DFT results

At the hybrid DFT (HSE06) level, the BaSrIrGa(11-20) surface [R3m] (6.5 Å thick layer) shows a vacuum work function of 2.62 eV.
According to DFT (r2SCAN), a thin (100)-oriented layer of TaWAu (ca. 8 Å thick, outermost gold exchanged for platinum) has a vacuum work function of 4.28 eV.
According to hybrid DFT (HSE06), the (100) surface of Pt4Ni5 [I4/mmm] (7.8 Å film) (remark: doubtful: the cells may be in different spin or electronic states, so their differences needn't come from the stated change) has a vacuum work function of 4.40 eV.
At the hybrid DFT (HSE06) level, the (10-10) surface of Ti3Ni3GeSi2 [P-62m] (10.5 Å film) shows a vacuum work function of 3.59 eV.
According to r2SCAN+SOC, the YPtAg2(100) surface [I4/mmm] (8.0 Å thick layer) has a vacuum work function of 3.84 eV.
According to r2SCAN+rVV10, the V3CoNi2Si3(11-20) surface [P3m1] (5.6 Å thick layer) has a vacuum work function of 4.54 eV.
According to vdW-DF-cx, a thin (110)-oriented layer of MgZrNi2 (ca. 9 Å thick, outermost magnesium exchanged for aluminum) has a vacuum work function of 3.63 eV.
At the DFT (r2SCAN) level, the SrRuAgP(100) surface [P4/nmm] (4.0 Å thick layer) shows a vacuum work function of 3.95 eV.
At the HISS level, the TiNiAl2(11-20) surface [P3m1] (8.4 Å thick layer) shows a vacuum work function of 3.52 eV.
According to DFT (PBEsol), the Zr4SnC2Sb(11-20) surface [P-6m2] (8.4 Å thick layer) has a vacuum work function of 3.72 eV.
At the hybrid DFT (HSE06) level, a thin (100)-oriented layer of SrScIn (film thickness ~7 Å, plane indexed on the ordered lattice, Sn replacing the outermost In atoms) shows a vacuum work function of 3.16 eV.
At the DFT-LDA level, the Y6C2NTe3(010) surface [C2/m] (11.3 Å thick layer) shows a vacuum work function of 3.14 eV.
According to DFT (PBEsol), the Y3Ni(100) surface [Pnma] (10.2 Å thick layer) has a vacuum work function of 2.81 eV.
At the HISS level, the In2PSb(10-10) surface [P-3m1] (6.9 Å thick layer) shows a vacuum work function of 4.12 eV.
According to hybrid DFT (HSE06), the Pd8AuIn2(001) surface [Immm] (12.0 Å thick layer) has a vacuum work function of 4.69 eV.
At the DFT (PBEsol) level, the Mg2LaY2(001) surface [Cmcm] (11.0 Å thick layer) shows a vacuum work function of 3.44 eV.
At the HSEsol level, the (010) surface of Hf2NiSi2 [C2/m] (5.8 Å film) shows a vacuum work function of 4.34 eV.
At the DFT (r2SCAN) level, the CuBiS2(10-10) surface [R-3m] (10.8 Å thick layer) shows a vacuum work function of 5.40 eV.
According to MS0, the (11-20) surface of TiNb3CN3 [R3m] (7.7 Å film) has a vacuum work function of 3.43 eV.
At the HSE12s level, the TaIr(001) surface [Pmma] (4.8 Å thick layer) shows a vacuum work function of 4.61 eV.
At the DFT (r2SCAN) level, the Zr3Ti3GeSi2(10-10) surface [P-62m] (6.1 Å thick layer) shows a vacuum work function of 3.69 eV.
According to DFT (r2SCAN), the MnP-type tungsten phosphide(110) surface (5.6 Å thick layer) has a vacuum work function of 4.63 eV.
At the DFT-LDA level, the MgAg8In2(100) surface [C2/m] (13.9 Å thick layer) shows a vacuum work function of 4.27 eV.
At the DFT (r2SCAN) level, the (11-20) surface of PtNi2Si3 [R3m] (7.4 Å film) (remark: doubtful: the cells may differ in a second way, such as a distortion that only some of them made, so their differences needn't come from the stated change) shows a vacuum work function of 4.89 eV.